[PET-OMAD-S (machine-learned potential)] Ga5AsSb4 (I-4m2): bulk modulus B0 = 51 GPa